{"compound": "InAsO₄", "space_group": "P2/c", "method": "HSE06", "computed band gap [eV]": 3.18}
{"compound": "LiSi₁₁BO₂₄", "space_group": "P1", "method": "r²SCAN", "formation energy [eV atom⁻¹]": -2.92}
{"compound": "MoS₂:Nb ([Nb] = 10^19.3 cm⁻³, growth temperature 700 °C, anion share 0.3)", "method": "HSE06 defect energies with mass action", "log₁₀ of the valence-band hole concentration in cm⁻³": 18.19, "log₁₀ of the solubility C_sol in cm⁻³": 20.13, "chemical-potential supersaturation [eV]": -0.295}
{"compound": "cubic NiP₂", "space_group": "Pa3̄", "system": "spin-restricted", "method": "r²SCAN", "computed band gap [eV]": 0.00, "experimental value": "NiP2 (monoclinic, C2/c): band gap = 0.5 eV (polycrystal, thermal gap, extrapolated to 0 K, resistivity versus temperature)"}